1. Ca$_{2}$FePtO$_{6}$ (No. 148): r²SCAN density of states within about 0.2 eV of the Fermi level 0.482 states/eV per atom, spin polarisation near the Fermi level 59.22 %, largest spin moment on one atom 3.594 μB
2. RhNi$_{4}$ (No. 139), (001) in-plane biaxial strain of -2%: rVV10 density of states within about 0.2 eV of the Fermi level 1.536 states/eV per atom, spin polarisation near the Fermi level -61.12 %, largest spin moment on one atom 0.727 μB, orbital moment of the most magnetic element 0.056 μB, energy relative to the unstrained cell 7.645 meV/atom, mean in-plane stress, positive in tension -5.550 GPa
3. ThCu$_{2}$Sb$_{2}$ (No. 164), (0001) in-plane biaxial strain of +1.5%: OFR2 density of states within about 0.2 eV of the Fermi level 0.103 states/eV per atom, energy relative to the unstrained cell 6.749 meV/atom, mean in-plane stress, positive in tension 2.708 GPa
4. Ca$_{2}$NbO$_{4}$ (No. 139): r²SCAN density of states within about 0.2 eV of the Fermi level 0.384 states/eV per atom
5. CaCd (Fd-3m): r²SCAN density of states within about 0.2 eV of the Fermi level 0.140 states/eV per atom, energy relative to the Pnma structure 75.95 meV/atom
6. Ti$_{2}$CrRuN$_{4}$ (No. 187): PBEsol density of states within about 0.2 eV of the Fermi level 0.641 states/eV per atom
7. Sb$_{3}$S$_{4}$ (No. 12): SCAN+rVV10 density of states within about 0.2 eV of the Fermi level 0.194 states/eV per atom
8. Au$_{4}$TeSe$_{5}$ (No. 87), at the lattice parameters of Ag$_{4}$TeSe$_{5}$: r²SCAN density of states within about 0.2 eV of the Fermi level 0.442 states/eV per atom
9. Pt$_{2}$GeSi (No. 51): r²SCAN density of states within about 0.2 eV of the Fermi level 0.168 states/eV per atom
10. Se (No. 12), at 6 GPa: vdW-DF2 (remark: doubtful) density of states within about 0.2 eV of the Fermi level 0.593 states/eV per atom
11. Sc$_{3}$CuAu (No. 10): optB88-vdW density of states within about 0.2 eV of the Fermi level 1.060 states/eV per atom
12. Mg$_{2}$ZrCu (No. 139): WC density of states within about 0.2 eV of the Fermi level 0.495 states/eV per atom